{"formula": "rhombohedral LaFe₂SbO₆", "sg": "R32, No. 155", "xc": "DFT (PBE)", "remark": "not the ground state", "spin polarisation near the Fermi level [%]": -55.67, "largest spin moment on one atom [μB]": 2.869}
{"formula": "Mn3Co2NiPb6", "sg": "Cmmm", "xc": "DFT (r2SCAN)", "spin polarisation near the Fermi level [%]": -20.09, "largest spin moment on one atom [μB]": 3.961}
{"formula": "Sr2ZrRuO6", "sg": "Amm2", "case": "at 2 GPa", "xc": "WC", "spin polarisation near the Fermi level [%]": 9.49}
{"formula": "cubic Fe₇Ni", "sg": "Im3̄m, No. 229", "xc": "DFT (PBE)", "spin polarisation near the Fermi level [%]": -23.41, "largest spin moment on one atom [μB]": 2.529}
{"formula": "β-H₂CoO₂", "case": "-1% biaxial strain in the (0001) plane", "xc": "r2SCAN+rVV10", "spin polarisation near the Fermi level [%]": -100, "largest spin moment on one atom [μB]": 2.704, "energy relative to the unstrained cell [meV/atom]": 0.739, "mean in-plane stress, positive in tension [GPa]": -1.761}
{"formula": "cubic NaNi₂", "sg": "Fd3̄m, No. 227", "xc": "DFT (r2SCAN)", "spin polarisation near the Fermi level [%]": -62.34}
{"formula": "Fe2Pd3Ag3", "sg": "P4mm", "case": "on the lattice of Fe2Co3Ag3", "xc": "LAK", "remark": "doubtful", "spin polarisation near the Fermi level [%]": -60.46}
{"formula": "tetragonal Ruddlesden–Popper La₄Ni₃O₁₀", "case": "-0.8% biaxial strain in the (001) plane", "xc": "DFT (PBEsol)", "remark": "doubtful", "spin polarisation near the Fermi level [%]": -1.77, "largest spin moment on one atom [μB]": 0.090}
{"formula": "tetragonal CuNi₇C₂", "sg": "P4/mmm, No. 123", "xc": "AM05", "spin polarisation near the Fermi level [%]": -18.50, "largest spin moment on one atom [μB]": 0.555}
{"formula": "monoclinic Li₂FeO₃", "sg": "C2/m, No. 12", "case": "+1% biaxial strain in the (001) plane", "xc": "vdW-DF", "remark": "doubtful: the average over energy may be far from the value at the Fermi level itself, and can even change the other way", "spin polarisation near the Fermi level [%]": -99.80}
{"formula": "hexagonal WReS₂Se₂", "sg": "P6̄m2, No. 187", "case": "at 2 GPa", "xc": "SCAN", "spin polarisation near the Fermi level [%]": 53.07, "largest spin moment on one atom [μB]": 0.537}
{"formula": "SrCoSO", "sg": "Cmcm", "case": "on the lattice of BaCoSO", "xc": "DFT (PBE)", "spin polarisation near the Fermi level [%]": -95.13, "largest spin moment on one atom [μB]": 2.381}
{"formula": "spinel LiCr₂O₄", "case": "on the lattice of LiMo2O4", "xc": "DFT (PBEsol)", "remark": "doubtful", "spin polarisation near the Fermi level [%]": 99.56}
{"formula": "Na2ZnVO4", "sg": "P-6m2", "xc": "PW91", "remark": "doubtful", "spin polarisation near the Fermi level [%]": -13.81, "largest spin moment on one atom [μB]": 0.216}
{"formula": "trigonal Mn₃Co₆Ga₂Sn", "sg": "P3̄m1, No. 164", "case": "-3.6% uniaxial strain along [0001], other dimensions held", "xc": "DFT (PBEsol)", "remark": "doubtful: the average over energy may be far from the value at the Fermi level itself, and can even change the other way", "spin polarisation near the Fermi level [%]": 60.69}
{"formula": "tetragonal La₂MnAlO₆", "sg": "P4/mmm, No. 123", "case": "at 12 GPa", "xc": "PW91", "remark": "doubtful", "spin polarisation near the Fermi level [%]": -53.05, "largest spin moment on one atom [μB]": 3.074}
{"formula": "6H-LiBa₃Ru₂O₉", "xc": "DFT (PBE)", "remark": "not the ground state", "spin polarisation near the Fermi level [%]": 52.19}
{"formula": "tetragonal Ba₂TiRuO₆", "sg": "P4/mmm, No. 123", "xc": "DFT (PBE)", "remark": "doubtful", "spin polarisation near the Fermi level [%]": 18.58, "largest spin moment on one atom [μB]": 0.382}
{"formula": "La2MoN2O2", "sg": "P-6m2", "xc": "RPBE", "remark": "doubtful", "spin polarisation near the Fermi level [%]": -30.46, "largest spin moment on one atom [μB]": 0.601}
{"formula": "B2 CoFe", "sg": "Pm-3m", "xc": "DFT (PBE)", "spin polarisation near the Fermi level [%]": -56.62, "shear modulus (Hill average) [GPa]": 91.52, "Young's modulus (Hill average) [GPa]": 236.6, "elastic constant C11 [GPa]": 263.4, "elastic constant C12 [GPa]": 153.2, "elastic constant C44 [GPa]": 128.5}
{"formula": "Fe₂PCl", "case": "freestanding sheet", "xc": "DFT (PBEsol)", "spin polarisation near the Fermi level [%]": -8.93, "largest spin moment on one atom [μB]": 2.082}
{"formula": "hexagonal CrSn₂", "sg": "P6₄22, No. 181", "xc": "DFT (r2SCAN)", "remark": "not the ground state; doubtful", "spin polarisation near the Fermi level [%]": -5.79}
{"formula": "orthorhombic ordered MnP₀.₅As₀.₅", "sg": "Pmn2₁, No. 31", "case": "+3% biaxial strain in the (001) plane, other dimensions held", "xc": "DFT (PBE)", "spin polarisation near the Fermi level [%]": -27.64, "largest spin moment on one atom [μB]": 1.944}
{"formula": "tetragonal Fe₃CoMnNi", "sg": "P4mm, No. 99", "case": "+1.2% shear strain between [001] and [110]", "xc": "DFT-LDA", "spin polarisation near the Fermi level [%]": 2.78, "largest spin moment on one atom [μB]": 1.500, "energy relative to the unstrained cell [meV/atom]": 0.903, "shear stress [GPa]": 2.460}